Q: What does ωB97M-V//ωB97X-D3(BJ) give for the gas-phase protolysis Ru(NH2)Cl3 + NH3 → Ru(NH2)2Cl2 + HCl?
A: The Eckart tunnelling correction κ for the highest-energy TS at 100 °C is 1, the Eckart tunnelling correction κ for the highest-energy TS at 200 °C is 1, the Eckart tunnelling correction κ for the highest-energy TS at 300 °C is 1 and the Eckart tunnelling correction κ for the highest-energy TS at 400 °C is 1.

Q: What does HSE06 on r²SCAN geometries give for an O atom (neighbours Ga at 1.91 Å (which has 5 O), Ga at 1.98 Å (4 O), Ga at 1.99 Å (6 O), Zn at 2.31 Å (5 O); 2.92 Å from the defect) at an O vacancy holding one H (charge 0; as H on metal; the missing O was bonded to 2 Ga; nearest metals Ga at 1.7 Å, Ga at 2.1 Å, Ga at 2.7 Å, Zn at 2.8 Å and Zn at 3.1 Å) in amorphous In-Ga-Zn oxide (In:Ga:Zn = 1:4:1) (remark: a learned potential made the glass; it may ionize in a larger cell; this form is never the stable one in HSE06)?
A: The s-channel spin population in the atom's projector augmented-wave sphere is 0.006 electrons and the α minus β p-electron population in the atom's PAW sphere is 0.050 electrons.

Q: What does LC-ωPBE-D3(BJ)/SMD//B3LYP-D4 give for the aqueous cleavage of the Ti-O bond of TiF3-OSi(OH)3 (a cluster model of a silicate of Ti) by H2O2 (keeping its O-O bond) (3 further explicit waters, etchant at 1 mol/L, an alternative to the lowest path found, a path on which the metal first binds the new group) (remark: this method missed its lab check; the metal has fewer neighbors than in many solids, so may react far more easily than its film; the metal may hold too few waters; ωB97M-V's barriers on metals are below measured ones; forms with a further bridge, which can be much lower, were left out)?
A: The Gibbs energy of activation at 25 °C taken as the largest increase from the reactants or any preceding minimum is 29.7 kJ/mol.

Q: What does r²SCAN on r²SCAN+rVV10 geometries give for a surface Ge atom (bonded to 3 Ge, and to Si of the adsorbate; 0.1 Å above the adsorbate-free surface's top heavy atom) beside the adsorbed product of the step Ge-H* + SiH2(NEt2)2 → Ge-SiH2(NEt2)* + HNEt2 on H–Ge(100)(2×1) with one Ge–H bond per dimer atom (at a coverage of 0.78/nm²) (remark: the product may have lower forms)?
A: The ground-state Bader charge of Ge is -0.19 e and the q_Bader(Ge) with the core hole (hole charge included) is -0.62 e.

Task: estimate the LAK on r²SCAN geometries result for an O atom (bonded to 1 In and 3 Ga; to 1 In and 2 Ga without the defect; 2.99 Å from the defect) at an O vacancy holding two H (charge 0; as two H on metals; the missing O was bonded to 2 In and 1 Ga; nearest metals Ga at 1.7 Å, In at 2.2 Å, In at 2.2 Å, In at 3.6 Å and Ga at 3.7 Å) in indium gallium oxide (amorphous, 1 In per 1 Ga) (remark: such values missed their lab check; a learned potential made the glass).
Answer: C_Q(¹⁷O) -2.44 MHz

Q: What does harmonic transition-state theory on RPBE//rev-vdW-DF2 give for the reaction MoH2(EtCp)2* → MoH(EtCp)2* + H* on Mo(110) precovered with 9.1 NH per nm² (lateral cell area: 1.75 nm²) (remark: the layer rearranges into a higher form than its reference, and a lower one may exist; an adsorbate's ring lies on the surface, and has nearly left its metal; the layer has a lower arrangement that the search missed; the barrier may be far too high, as the path may not begin at the reactant's lowest pose; may be too fast, as any rise to the separated fragments isn't counted; the reactant is unbound in this method, so this means little)?
A: The log10 of the forward rate constant in s⁻¹ at 200 °C is 11.4, the log10 of the forward rate constant in s⁻¹ at 300 °C is 11.7 and the log10 of the forward rate constant in s⁻¹ at 400 °C is 11.9.

Task: estimate the HSE06 on r²SCAN geometries result for a Zn atom (bonded to 5 O; to 4 O without the defect; 2.38 Å from the defect) at interstitial H (charge -1; as a hydroxyl; nearest metals Zn at 2.2 Å, Zn at 2.4 Å, Zn at 2.4 Å, Zn at 2.4 Å and Zn at 2.7 Å) in amorphous Ga-Zn oxide (Ga:Zn = 1:2) (remark: such values missed their lab check; a learned potential made the glass; metals trap two of the electrons, and in HSE06 such forms are almost never as stable as charge +1; includes a lasting rearrangement of the glass).
Answer: C_Q (e²qQ/h) of ⁶⁷Zn 15.3 MHz

Task: estimate the r²SCAN+rVV10 result for a gain peak (mostly the antisymmetric deformation of CH3 bonded to Si) in the infrared difference spectrum (after less before, reacting groups only, field normal to the surface, 20 cm-1 line width) of the step N-H* + SiMe3(NMe2) → N-SiMe3* + HNMe2 on m-HfO2(001), aminated, with bridging NH2 and bridging OH densities of 3.8 and 3.8 per nm² respectively (A_cell = 1.1 nm²) (remark: such values missed their lab check in r2SCAN+rVV10; the product may have lower forms).
Answer: harmonic vibrational wavenumber ν̃ 1462 cm⁻¹

Q: What does hybrid DFT (HSE06) give for Mg on Ga's site next to a vacancy of P in zinc-blende GaP (F-43m) (charge -1, spin 1/2, about Cs symmetry, nucleus: Ga with 4 P at 2.35 to 2.36 Å, 3.95 Å from the atom with the most spin, mean of 2 alike) (remark: the isotropic part lacks core polarization)?
A: The isotropic hf interaction constant a of ⁶⁹Ga is 118 MHz and the Ga-69 dipolar hyperfine constant A_dip (A∥ = A_iso + 2A_dip) is 6.18 MHz.

Q: What does PBEsol ΔSCF on r²SCAN geometries give for a Hf atom (bonded to 6 O at 2.05 to 2.37 Å and 1 N at 2.09 Å; bonded to the added N; 2.8 Å into the orthorhombic Hf0.5Zr0.5O2 from the electrode's outer plane that the polarization points towards) at interstitial N (1.5 Å outside the electrode's outer plane that the polarization points towards) in a stack of orthorhombic Hf0.5Zr0.5O2 capacitor with TiN(111) electrodes and an excess of 5.6 oxygen atoms per nm² (remark: atoms' shifts narrowly missed their lab check; one small model of the interface; the oxide has a head-to-head domain wall; includes a wider rearrangement of the stack; without the defect, a final state screened by an electron from the metal, up to 1 eV under the poorly screened one; a final state screened by an electron from the metal, up to 1 eV under the poorly screened one; the frozen core made Hf's shifts 21% too large in test molecules)?
A: The ΔEB(Hf 4f) relative to the same atom in the defect-free system is -0.44 eV, the initial-state contribution to the Hf 4f core-level shift relative to the same atom without the defect is -0.49 eV and the Hf 4f chemical shift due to final-state effects, relative to the same atom in the defect-free system is 0.05 eV.

Q: What does harmonic transition-state theory on r²SCAN+rVV10//rev-vdW-DF2 give for chd(ads) → cyclo[CH2CHCHCHCHCH](ads) + H(ads) on CH2CHCH2-precovered Rh(111) (3.0 CH2CHCH2 per nm²) (1.01 nm² cell, chd: 1,3-cyclohexadiene) (remark: the same calculation in rev-vdW-DF2 missed its lab check on clean surfaces' barriers; the layer rearranges into a higher form than its reference, and a lower one may exist; the barrier may be too high, as the path starts above the reactants' lowest state; the slab's lower magnetic state isn't used; may be too fast, as any rise to the separated fragments isn't counted)?
A: The log10 of the forward rate constant in s⁻¹ at 200 °C is 10.3, the log10 of the forward rate constant in s⁻¹ at 300 °C is 10.8 and the log10 of the forward rate constant in s⁻¹ at 400 °C is 11.2.

Task: estimate the ωB97X-D3(BJ) result for gaseous Cr(CO)4(N2)⁻ (doublet, anion of: tetracarbonyl(dinitrogen)chromium).
Answer: largest carbon–chromium–nitrogen bond angle 163 °

Q: What does hybrid DFT (HSE06) give for the (Sc_Al–Va_Al) defect complex in AlN (lowest formation energy configuration for each q) (remark: not checked against measurements)?
A: The lowest principal elastic dipole moment at charge -2 and EF = Ev (positive sign: defect expands the lattice) is -5.8 eV, the intermediate principal double-force moment of the defect (elastic dipole, positive = expansive), charge -2, Fermi level at the top of the valence band is 26.7 eV and the largest eigenvalue of the defect force-dipole tensor at charge -2, with the Fermi level at the valence band edge (positive when the defect expands the lattice) is 28.3 eV.

Task: estimate the hybrid DFT (HSE06) result for a Pd_W center in WO3 (P2_1/c, #14) (chemical potentials referenced to the elemental phases) (remark: a hybrid suits this metal reservoir poorly; not checked against measurements).
Answer: E_form (EF at midgap) 10.34 eV, lowest-formation-energy charge state at midgap -2 e, E_f(q = +1, EF = E_VBM) 9.27 eV, E_f(q = -2, EF = E_VBM) 13.50 eV and E_f(q = -3, EF = E_VBM) 15.77 eV

Task: estimate the BEEF-vdW on rev-vdW-DF2 geometries result for an ordered monolayer of the thiol C11H22S (R-SH → RS* + H*, R = undec-10-enyl, H* on a surface anion) on clean rutile TiO2 (110) surface (2.61 molecules/nm², 1 per cell) (remark: this kind of calculation missed its lab check; sensitive to the slab's thickness; such changes were mostly too negative; protons moved, so the layer isn't quite the equation's product).
Answer: work function change upon coating (vacuum level shift, no band bending) -1.18 eV

Q: What does r²SCAN+rVV10 give for a neutral S atom on Si's site in Br-covered Si(001)-2×1 (2.36 nm² cell) (remark: the dopant has lost some of that site's bonds)?
A: The ⟨d(S–host)⟩ for S in atomic layer 2 is 2.33 angstrom.

Task: estimate the RPBE result for V_O near the interfaces of SiO2 on polar-terminated Al0.25Ga0.75N (1.1 Å into the amorphous SiO2 from interface 2, the N face, (000-1), of Al0.25Ga0.75N against SiO2, total charge 0, reaction: Si-Si + H2 → Si-H + H-Si) (remark: one path at one site in one model; not checked against measurements).
Answer: activation energy of the forward reaction 2.50 eV, energy of the transition state relative to the final state 1.57 eV and energy of the final state relative to the initial state 0.92 eV

Q: What does r²SCAN+rVV10 give for a bilayer of ZrSSe (Se-Zr-S from the bottom) on ZrSe2 with its upper layer shifted 5/12 of the cell's long diagonal from AbC CaB stacking (sites lettered from the bottom, anions in capitals, strained to a common lattice, AbC AbC is at 1/3) (remark: not checked against measurements)?
A: The total energy relative to the AbC AbC-stacked bilayer is 13.16 meV per unit cell, the van der Waals gap (distance between facing atomic planes) is 3.154 angstrom and the electrostatic potential jump from the vacuum below to the vacuum above is 82.7 mV.

Q: What does r²SCAN ΔSCF on r²SCAN+rVV10 geometries give for a surface Ga atom (bonded to 5 O; 1.7 Å below the adsorbate-free surface's top heavy atom) beside reacted SiF4 (split into F3Si (on Ga and O) and F (on Ga)) on clean β-Ga2O3(010) surface (at a coverage of 0.73/nm²) (remark: its lab check passed, but had no case like this; the surface is metastable, as it has a lower form; its calibration, in a metal, may not carry over; other products may be lower)?
A: The Ga 2p3/2 BE (vs. E_vac of the adsorbate-free surface, one-point calibration to experiment) is 1123.87 eV.

Q: What does HSE06 ΔSCF on r²SCAN geometries give for the (Cl_Te–In_Cd) defect complex in CdTe (charge 0, atom: Cd with 1 Cl at 2.75 Å and 3 Te at 2.80 to 2.82 Å, 2.8 Å from the defect) (remark: such values missed their lab check, which had only other elements)?
A: The Cd 3d core-electron binding energy shift (ΔCEBE) relative to the pristine lattice is 0.31 eV.

Task: estimate the DFT-PBEsol result for a supported Nb_3 cluster on W(110) with a half-monolayer (2×1) adlayer of O in 3-fold hollows (energetically lowest form found, including reactive binding to the surface) (remark: the same calculation in r2SCAN+rVV10 missed its lab check; it reacts with the surface, and a lower structure may well be missing).
Answer: binding energy per atom relative to isolated adatoms (positive = bound) 1.02 eV and formation energy per atom relative to the bulk metal 0.20 eV

Q: What does harmonic transition-state theory on optB88-vdW//rev-vdW-DF2 give for the reaction Ir(cod)(Cp)* → Ir(cod)* + (Cp)* on Ir(111) precovered with 5.6 CO per nm² (1.61 nm² cell, cod: 1,5-cyclooctadiene) (remark: the same calculation in rev-vdW-DF2 missed its lab check on clean surfaces' barriers; the path may rise further; any barrier to entering the layer is left out; only an estimate, as no saddle converged; may be too fast, as any rise to the separated fragments isn't counted)?
A: The log10 of the unblocked reaction probability per gas-surface encounter at 300 °C (no blocking by the layer) is -0.4.

Task: estimate the hybrid DFT (HSE06) result for an Al vacancy near the interface of Al2O3 on Al0.25Ga0.75N(0001) (4.1 Å into the Al0.25Ga0.75N from interface 2, the N face, (000-1), of Al0.25Ga0.75N against Al2O3, at a site bonded to 4 N) (remark: one site in one model; the defect moves or rebonds away from this site; this method missed its lab check).
Answer: isotropic 14N hyperfine splitting constant of the atom bearing the most spin density, in the +4 charge state 33.8 MHz

Task: estimate the HSE06-D3(BJ)//r²SCAN+rVV10 result for the reaction N-H* + AlH3(NMe3) → N-AlH2(NMe3)* + H2 (first ligand exchange) on β-Si3N4(0001) with 6.0 NH2 and 6.0 NH per nm² (1.50 nm² cell).
Answer: computed HOMO–LUMO gap of the thin slab before reaction (including surface states) 4.14 eV, highest occupied orbital energy E_HOMO of the unreacted slab (vacuum level at zero) -4.87 eV, energy of the slab's lowest unoccupied state relative to the vacuum level before reaction -0.73 eV, computed energy gap of the thin slab including surface states at the reaction's saddle point 3.81 eV, computed final-state band gap Eg of the thin slab (with surface states, without any gas-phase product) 3.95 eV and top of the slab's occupied states referenced to vacuum after the step once any gaseous product has left -4.60 eV